DFT results

PBEsol predicts that the (110) facet of Pb₃SnSe₄ [P4/mmm, #123] (15.1 Å slab) has an IP of 4.2 eV. rMS-RPBEl gives the (100) facet of WSi₂C₃ [I4̄m2, #119] (9.3 Å slab) a calculated electronic band gap of 0.0 eV. MS0 gives the (110) surface of MgScPtAu [F-43m] (9.2 Å film) (remark: doubtful: it includes the strain energy of another functional's geometry) a surface energy per unit area of 1.3 J m⁻². PBEsol gives La₃Pt₃Ni [Imm2, #44] a compression modulus of 98 GPa.